First-principles data

monoclinic HfO2, substitutional Mo impurity at the Hf site (Mo(Hf)), net spin 2 μB at charge -2 and 1 μB at charge -3 by HISS (remark: one charge is never the lowest (negative U); the carrier changes its orbital on the way; one charge would lose its carrier to a band; from an extrapolated curve; such barriers missed their lab check, and real ones can be far lower) → classical electron capture barrier at charge -2 from the configuration coordinate diagram 0.41 eV, E_b (Marcus), electron capture, q = -2 0.38 eV